Simulation summary

- TaNiSb (space group P63/mmc): PBEsol (remark: doubtful) electronic DOS in a window of about ±0.2 eV centered on the Fermi energy 0.712 states/eV per atom, c-axis Drude plasma frequency 3.402 eV
- AgCu<sub>2</sub>Al (space group Ama2), on the lattice of AgCu2Sn: PBEsol electronic DOS in a window of about ±0.2 eV centered on the Fermi energy 0.357 states/eV per atom
- Zr4Au3In (space group P4/mmm): HSE06 electronic DOS in a window of about ±0.2 eV centered on the Fermi energy 0.815 states/eV per atom
- CaAu<sub>2</sub>Ga<sub>3</sub> (space group P6/mmm): r²SCAN electronic DOS in a window of about ±0.2 eV centered on the Fermi energy 0.280 states/eV per atom, direction-averaged ω<sub>p</sub> 6.780 eV, basal-plane Drude plasma energy ħω_p 6.609 eV, c-axis Drude plasma frequency 7.110 eV, bulk resistivity × MFP, directional mean 12.14 10⁻¹⁶ Ω m², (ρλ)_ab 12.11 10⁻¹⁶ Ω m²
- RhCu<sub>3</sub> (space group Cmmm): rSCAN electronic DOS in a window of about ±0.2 eV centered on the Fermi energy 0.684 states/eV per atom, mean Fermi velocity ⟨v<sub>F</sub>⟩ 4.047 10⁵ m/s
- In<sub>2</sub>B<sub>2</sub>NSb<sub>3</sub> (space group P3m1): LAK electronic DOS in a window of about ±0.2 eV centered on the Fermi energy 0.187 states/eV per atom
- Pd2MgCu3 (space group P4/mmm): HSE06 electronic DOS in a window of about ±0.2 eV centered on the Fermi energy 0.244 states/eV per atom
- InGa (space group P-6m2): HSE06 electronic DOS in a window of about ±0.2 eV centered on the Fermi energy 0.370 states/eV per atom, mean Fermi velocity ⟨v<sub>F</sub>⟩ 16.79 10⁵ m/s
- ScAl2Si (space group Cmcm): r²SCAN electronic DOS in a window of about ±0.2 eV centered on the Fermi energy 0.452 states/eV per atom
- V3S5Se (space group P3m1), on the lattice of Mo3S5Se: r2SCAN+D3(BJ) electronic DOS in a window of about ±0.2 eV centered on the Fermi energy 0.215 states/eV per atom, spin polarization near E<sub>F</sub> -70.93 %, max. atomic spin moment m<sub>s</sub> 0.975 μ_B
- Ti<sub>3</sub>Fe (space group Immm): LDA electronic DOS in a window of about ±0.2 eV centered on the Fermi energy 1.058 states/eV per atom, mean Fermi velocity ⟨v<sub>F</sub>⟩ 2.543 10⁵ m/s
- Ti<sub>2</sub>AuB<sub>2</sub> (space group Cmmm): HSE06 electronic DOS in a window of about ±0.2 eV centered on the Fermi energy 0.257 states/eV per atom